fluorinated m-ZrO₂(1̄11) with 18.0 F/nm², ligand transfer F* + TiCl4 → Cl* + TiFCl3, which hands Cl to a top Zr atom (originally bonded to 5 F and 3 O; already with 1 Cl in place of as many F), 1.33 nm² cell | ωB97M-V//r2SCAN+rVV10 (remark: not checked against measurements; the ligand ends on another atom; the starting surface has a lower form; the surface is metastable, as it has a lower form) | reaction energy from the most strongly bound state found to the separated products: 1.22 eV
CH₃C* → CH₂C* + H* on D0₂₃-ZrAl₃(110), Al-terminated | RPBE//rev-vdW-DF2 (remark: not checked against measurements) | reaction energy for separately adsorbed reactants and products: 0.16 eV
the reaction HI* + O* → OH* + I* on Al/Cu-terminated η2-CuAl(001) (axes b < c < a) | optB88-vdW//rev-vdW-DF2 (remark: not checked against measurements) | reaction energy for separately adsorbed reactants and products: -1.64 eV
amorphous Si₄₄O₆₆ cell representing SiOₓ at x = 1.5, reaction Si-Si + HCl → Si-Cl + H-Si of one molecule with one Si-Si bond, at one 2.33 Å bond picked as typical, with the attacked Si bonded to 3 O and 1 Si, and the leaving Si to 1 O and 3 Si at angles of 104°, 108° and 114° to the bond | PBE0-D3(BJ) on r2SCAN+rVV10 geometries (remark: the same calculation in r2SCAN+rVV10 missed its lab check on reaction energies; the glass is a bond-switching model) | net reaction energy E_rxn (reference: molecule in vacuum and empty glass matrix, negative values favorable): 0.25 eV
the reaction SiHCl3* → SiHCl2* + Cl* on Si-terminated tetragonal MoSi2(112) precovered with 14.5 F per nm², 1.24 nm² cell | RPBE//rev-vdW-DF2 (remark: not checked against measurements; the surface itself rearranges; the layer rearranges into a higher form than its reference, and a lower one may exist; an adsorbed state may be short-lived; the layer has a lower arrangement that the search missed; may include a further rebuilding of the surface) | reaction energy for separately adsorbed reactants and products: 1.56 eV
bare r-SnO₂(110) (r = rutile), ligand transfer O* + NbCl5 → O-NbCl4* + Cl*, which hands Cl to a top Sn atom (originally bonded to 5 O), 1.29 nm² cell | ωB97M-V//r2SCAN+rVV10 (remark: not checked against measurements; sensitive to the slab's thickness) | energy of the product relative to the separated reactants: -3.32 eV
the reaction cyclo[C(CH2CH3)(SiI)CHCHCHCH]* → cyclo[C(CH2CH3)(Si)CHCHCHCH]* + I* on Co/Si-terminated CoSi2(110) | r2SCAN+rVV10//rev-vdW-DF2 (remark: not checked against measurements) | reaction energy for separately adsorbed reactants and products: -0.42 eV
Si₂N₂O in the amorphous state, reaction Si-N + H2S → Si-SH + H-N of one molecule with one Si-N bond, at one 1.69 Å bond picked as typical, with the attacked Si bonded to 3 N and 1 O, and the leaving N to 3 Si at angles of 121° and 139° to the bond | r2SCAN on r2SCAN+rVV10 geometries (remark: the same calculation in r2SCAN+rVV10 missed its lab check on reaction energies; a learned potential made the glass; other bonds change too; the attacked bond doesn't fully break) | net reaction energy E_rxn (reference: molecule in vacuum and empty glass matrix, negative values favorable): 2.37 eV
conversion of the ring species cyclo[CH(SiI₂)CHCHCHCH]* to cyclo[CH(SiI)CHCHCHCH]* with release of I* onto Si/Ti-terminated Ti₅Si₃(0001) | rev-vdW-DF2 (remark: not checked against measurements; the surface itself rearranges; the program warned about an electronic state) | reaction energy for separately adsorbed reactants and products: -1.56 eV
monoclinic HfO₂(1̄11) hydroxylated to 2.3 terminal OH/nm² and 2.3 bridging OH/nm², reaction O-H* + GeBr4 → O-GeBr3* + HBr (first ligand exchange), 1.31 nm² cell | rev-vdW-DF2//r2SCAN+rVV10 (remark: not checked against measurements) | ΔE from infinitely separated reactants to infinitely separated products for the best of the sites tested: -0.41 eV
the reaction H2O* + O* → 2 OH* on Al-terminated NiAl(100) | rev-vdW-DF2 (remark: not checked against measurements) | reaction energy for separately adsorbed reactants and products: -1.10 eV
reaction Mo(C6H6)2* + O* → Mo(cyclo[CCHCHCHCHCH])(C6H6)* + OH* on Mo(111) | RPBE//rev-vdW-DF2 (remark: this method puts whole depositions too far uphill; an adsorbate's ring lies on the surface, and has nearly left its metal) | reaction energy for separately adsorbed reactants and products: -2.52 eV